Calculated properties

At the PBEsol + Landauer transport level, interstitial carbon at an asymmetric 64° grain boundary in hexagonal close-packed ruthenium, boundary planes (8 -9 1 12)/(3 2 -5 -18) (site ranked 55 of 106 by stability with a machine-learned interatomic potential (1 = most stable), 0.8 solute atoms/nm²) (remark: the same calculation in r2SCAN missed its lab check on pure metals' clean boundaries) shows a solute-induced increase in specific grain boundary resistance of 0.019 fΩ m², a RA product of 0.711 fΩ m², a mean reflection coefficient for electrons arriving from the (8 -9 1 12) grain of 54.0 %, a mean reflection coefficient for electrons arriving from the (3 2 -5 -18) grain of 55.9 % and an area-normalized Landauer conductance of 0.7734 ×10¹⁵ S/m².